Calculated properties

Task: estimate the r2SCAN+rVV10 result for trigonal Sb2Se in #164.
Answer: shear modulus 22 GPa and Young's modulus 55 GPa

Q: What does r2SCAN+U give for orthorhombic sodium iron(II) phosphate in #33?
A: The shear modulus is 16 GPa and the Young's modulus is 44 GPa.